r²SCAN gives an interstitial I atom (I_i) in Rh (rhodium) (Fm-3m) (in equilibrium with I2 at 1 bar, compound phases excluded) (remark: not checked against measurements; the small cell strains the interstitial, raising its energy) a log10 of the iodine solubility (atoms per host atom) at 100 °C of -118.4, a log10 of the iodine solubility (atoms per host atom) at 400 °C of -67.5 and a log10 of the iodine solubility (atoms per host atom) at 800 °C of -43.9.